{"formula": "tetragonal ordered Hg0.8Zn0.2Se0.2Te0.8", "sg": "I-4", "case": "neutral Te interstitial, supercell size: 30 atoms", "xc": "DFT (r2SCAN)", "greatest distance moved by any host atom [Å]": 1.670}
{"formula": "tetragonal Rh4PtGa5", "sg": "P4/mmm", "case": "neutral interstitial C, supercell size: 40 atoms", "xc": "DFT (r2SCAN)", "greatest distance moved by any host atom [Å]": 0.528}
{"formula": "orthorhombic MgB2C2", "sg": "Pnnm", "case": "neutral C interstitial, supercell size: 60 atoms", "xc": "hybrid DFT (HSE06)", "greatest distance moved by any host atom [Å]": 0.736}
{"formula": "trigonal Zr3NiAuCuAl3", "sg": "P3", "case": "neutral interstitial B, supercell size: 27 atoms", "xc": "DFT (r2SCAN)", "greatest distance moved by any host atom [Å]": 0.177}
{"formula": "triclinic ordered Ga0.75Al0.25As0.5Sb0.5", "sg": "P1", "case": "neutral interstitial H, supercell size: 32 atoms", "xc": "DFT (r2SCAN)", "greatest distance moved by any host atom [Å]": 0.505}
{"formula": "hexagonal VNi2Ga", "sg": "P63/mmc", "case": "neutral interstitial N, supercell size: 32 atoms", "xc": "DFT (r2SCAN)", "greatest distance moved by any host atom [Å]": 0.215}
{"formula": "tetragonal CaRu2Zn2B", "sg": "P4/mmm", "case": "neutral vacancy on the Ru sublattice, supercell size: 24 atoms", "xc": "DFT (r2SCAN)", "greatest distance moved by any host atom [Å]": 0.147}
{"formula": "Ti3ZnN", "sg": "P63/mmc", "case": "neutral H interstitial, 30-atom cell", "xc": "DFT (r2SCAN)", "greatest distance moved by any host atom [Å]": 0.093}
{"formula": "rhombohedral Na2LiIrCl6", "sg": "R3", "case": "neutral interstitial Cu, supercell size: 40 atoms", "xc": "DFT (r2SCAN)", "greatest distance moved by any host atom [Å]": 2.895}
{"formula": "tetragonal BaMn2As2O", "sg": "P4/mmm", "case": "neutral interstitial H, supercell size: 24 atoms", "xc": "DFT (PBEsol)", "greatest distance moved by any host atom [Å]": 0.103}
{"formula": "tetragonal TaNb2Ir", "sg": "P42/mmc", "case": "neutral interstitial N, supercell size: 32 atoms", "xc": "DFT (r2SCAN)", "remark": "doubtful: the cell's symmetry or starting geometry may have kept it from a lower structure", "greatest distance moved by any host atom [Å]": 0.129}
{"formula": "cubic RhPd7", "sg": "Fm-3m", "case": "neutral interstitial B, supercell size: 32 atoms", "xc": "DFT (r2SCAN)", "greatest distance moved by any host atom [Å]": 0.131}
{"formula": "monoclinic rubidium chlorochromate", "sg": "P21/c", "case": "neutral O interstitial, supercell size: 24 atoms", "xc": "DFT (r2SCAN)", "greatest distance moved by any host atom [Å]": 0.964}
{"formula": "tetragonal Tl2PtCl5Br", "sg": "I4mm", "case": "neutral interstitial H, supercell size: 36 atoms", "xc": "hybrid DFT (HSE06)", "greatest distance moved by any host atom [Å]": 0.775}
{"formula": "tetragonal Li2VF6", "sg": "P42/mnm", "case": "neutral Li interstitial, supercell size: 36 atoms", "xc": "DFT (r2SCAN)", "greatest distance moved by any host atom [Å]": 0.224}
{"formula": "NiRhF6", "sg": "R-3", "case": "neutral F interstitial, 32-atom cell", "xc": "DFT (r2SCAN)", "greatest distance moved by any host atom [Å]": 1.998}
{"formula": "tetragonal CaPb4S5", "sg": "I4/m", "case": "neutral interstitial H, supercell size: 40 atoms", "xc": "DFT (r2SCAN)", "greatest distance moved by any host atom [Å]": 0.307}
{"formula": "trigonal SrIrRhO6", "sg": "P312", "case": "neutral interstitial H, supercell size: 27 atoms", "xc": "DFT (r2SCAN)", "greatest distance moved by any host atom [Å]": 0.205}
{"formula": "orthorhombic ordered Ge0.75Si0.25", "sg": "Pmc21", "case": "neutral vacancy on the Ge sublattice (site 2 of 3), supercell size: 32 atoms", "xc": "DFT (r2SCAN)", "remark": "doubtful: a label or description may not fit the structure that was computed", "greatest distance moved by any host atom [Å]": 2.178}
{"formula": "monoclinic cesium diuranate", "sg": "C2/m", "case": "neutral vacancy on the U sublattice, supercell size: 33 atoms", "xc": "DFT (PBEsol)", "greatest distance moved by any host atom [Å]": 2.306}
{"formula": "monoclinic Mg5VO6", "sg": "C2/m", "case": "neutral interstitial F, supercell size: 36 atoms", "xc": "DFT (r2SCAN)", "greatest distance moved by any host atom [Å]": 0.562}
{"formula": "CoPt4Ni3Si4", "sg": "Pm", "case": "neutral H interstitial, 24-atom cell", "xc": "DFT (r2SCAN)", "greatest distance moved by any host atom [Å]": 0.143}
{"formula": "Ga2AlBN4", "sg": "P-42m", "case": "neutral N interstitial, 32-atom cell", "xc": "hybrid DFT (HSE06)", "greatest distance moved by any host atom [Å]": 0.682}
{"formula": "martensitic NbCo2Sn", "case": "neutral vacancy on the Co sublattice (site 1 of 2), supercell size: 32 atoms", "xc": "DFT (PBEsol)", "greatest distance moved by any host atom [Å]": 0.147}